Within GGA-PBEsol, Hf2Nb2C2PN (space group I4/mmm) is found to have a vt (polycrystal) of 3.853 km/s and a θD^el of 545.6 K.